| compound | space group | case | theory | remark | density of states N(E) averaged over approximately E$_{F}$ ± 0.4 eV [states/eV per atom] |
|---|---|---|---|---|---|
| monoclinic PbTa$_{2}$SiC$_{2}$Ge$_{2}$ | P2, no. 3 | - | WC | doubtful: the average over energy may be far from the value at the Fermi level itself, and can even change the other way | 0.320 |
| face-centered cubic ruthenium | - | - | PBEsol | - | 1.062 |
| monoclinic RuCoNi$_{2}$Si$_{8}$ | P2/m, no. 10 | Zn$_{Ni}$ (site 2 of 2), 1/4 substitution | PBE | - | 0.293 |
| Cr | Im-3m | neutral H interstitial, 32-atom cell | PBEsol | - | 0.797 |